r2SCAN+rVV10 on rescaled r2SCAN geometries predicts that the bound C–vacancy pair, with the vacancy on the Si site, in cubic nickel disilicide (NiSi2) (Fm-3m) (remark: not checked against measurements) has a log10 of the vacancies per host atom needed to trap half of the C (100 °C) of -10.4, a log10 of the vacancies per host atom needed to trap half of the C (400 °C) of -5.6 and a log10 of the vacancies per host atom needed to trap half of the C (800 °C) of -3.4.
r2SCAN gives C trapped at a vacancy of N in Ta5N6 (P63/mcm) (remark: not checked against measurements; the real crystal is probably full of vacancies, unlike this ideal one) a log10 of the vacancies per host atom needed to trap half of the C (100 °C) of -72.0, a log10 of the vacancies per host atom needed to trap half of the C (400 °C) of -40.1 and a log10 of the vacancies per host atom needed to trap half of the C (800 °C) of -25.3.
PBEsol on rescaled r2SCAN geometries gives C trapped at a vacancy in Au (Fm-3m) (remark: not checked against measurements) a log10 of the vacancies per host atom needed to trap half of the C (100 °C) of -4.1, a log10 of the vacancies per host atom needed to trap half of the C (400 °C) of -2.6 and a log10 of the vacancies per host atom needed to trap half of the C (800 °C) of -1.9.
r2SCAN gives the bound C–vacancy pair, with the vacancy on the N site, in hexagonal tantalum mononitride (TaN) (P-62m) (remark: not checked against measurements; the lowest interstitial has a host atom off its site, which may take a high barrier to reach; in the undisturbed crystal it would dissolve less, bind to vacancies much more strongly and perhaps move faster) a log10 of the vacancies per host atom needed to trap half of the C (100 °C) of -59.5, a log10 of the vacancies per host atom needed to trap half of the C (400 °C) of -32.7 and a log10 of the vacancies per host atom needed to trap half of the C (800 °C) of -20.3.